Compound  Symmetry  System  Functional  Remark  Result
hexagonal CdCuY  P-62m  -  DFT (r2SCAN)  -  density of states within about 0.4 eV of the Fermi energy 0.671 states/eV per atom
VSnS4  P2/c  sheet, 1 layer  HSE06+D3(BJ)  doubtful  EA 5.7 eV
V2Se  P4/nmm  I substituting for Se, 1 in 8  r2SCAN+rVV10  -  energy of substitution 1.6 eV
CaV2O6  C2/c  (001) surface, 5.6 Å film  r2SCAN+D3(BJ)  -  calculated minimum direct band gap 3.082 eV